Computed values

crystal & space group & theory & enthalpy of formation [eV atom⁻¹] \\
\hline
hexagonal Pd$_{3}$SrSi$_{2}$ & P6/mmm, hexagonal & r2SCAN & -0.73 \\
cubic RhCoZrSc & F-43m, cubic & r2SCAN & -0.64 \\
cubic Be$_{13}$Sc & Fm-3c, cubic & r2SCAN & -0.17 \\
MgZrCuZn & F-43m & r2SCAN & -0.22 \\
tetragonal Tc$_{2}$LaNaO$_{8}$ & I-4, tetragonal & r2SCAN & -2.13 \\
tetragonal Ru$_{3}$Mn$_{2}$V & P4/mmm, tetragonal & r2SCAN & -0.25 \\
triclinic Pb$_{2}$Ba$_{3}$SbO$_{9}$ & P-1, triclinic & r2SCAN & -2.09 \\
NiAu3 & I4/mmm & r2SCAN & 0.10 \\
tetragonal K$_{2}$RbBN$_{2}$ & I4/mmm, tetragonal & r2SCAN & -0.53 \\
orthorhombic PtCa$_{2}$BaO$_{5}$ & Immm, orthorhombic & r2SCAN & -2.36 \\
monoclinic AgRb$_{3}$Cs$_{4}$F$_{8}$ & C2/m, monoclinic & r2SCAN & -2.61 \\
NbV2 & P63/mmc & r2SCAN & -0.06 \\
monoclinic InPt$_{2}$SrGe & P2$_{1}$/m, monoclinic & r2SCAN & -0.86 \\
monoclinic ScNiLaS$_{3}$ & P2$_{1}$/m, monoclinic & r2SCAN & -1.91 \\
tetragonal NiBiSr$_{2}$O$_{6}$ & I4/m, tetragonal & r²SCAN+U & -1.94 \\
rhombohedral Sm$_{4}$Ge$_{3}$S$_{12}$ & R3c, rhombohedral & r2SCAN & -1.47 \\